DFT results

monoclinic Na2S5 (C2/m) | r²SCAN | volumetric mass density: 2.334 g/cm3 | average nearest-neighbor distance: 2.349 angstrom | a-axis length: 9.083 angstrom | b-axis lattice constant: 7.441 angstrom | lattice constant c: 4.678 angstrom | cell angle beta (conventional cell): 111.8 degrees [experimental value: Na2S5 (Pnma): density 2.08 g/cm³]
monoclinic PtNiSe4 (C2/m) | r2SCAN+D3(BJ) | volumetric mass density: 8.155 g/cm3 | average nearest-neighbor distance: 2.417 angstrom | a-axis length: 11.85 angstrom | b-axis lattice constant: 3.656 angstrom | lattice constant c: 6.305 angstrom | cell angle beta (conventional cell): 121.8 degrees
hexagonal TiTe (P-6m2) | r²SCAN | volumetric mass density: 6.844 g/cm3 | average nearest-neighbor distance: 2.795 angstrom | a-axis length: 3.676 angstrom | lattice constant c: 3.639 angstrom | Ti-site bond length averaged over the 6 nearest neighbours: 2.795 angstrom
rhombohedral VFeO3 (R3c) | r²SCAN | volumetric mass density: 5.136 g/cm3 | average nearest-neighbor distance: 1.951 angstrom | a-axis length: 5.046 angstrom | lattice constant c: 13.62 angstrom | mean Fe–neighbor distance (6 nearest neighbors): 2.069 angstrom | mean V–neighbor distance (6 nearest neighbors): 1.982 angstrom